DFT results

Ti3PtSi4 in Pm, -1.5% uniaxial strain along [001] by r²SCAN -> longest center-to-vertex distance in the Ti coordination polyhedron 2.761 Å, mean strain normal to the load axis 0.479 %